DFT results

With r²SCAN+rVV10, we obtain for SnIn₂LiBr₅ (#36) a Br 4p orbital occupancy per atom of 5.4 and a centroid of the occupied Br 4p PDOS (E_VBM = 0) of -2.77 eV.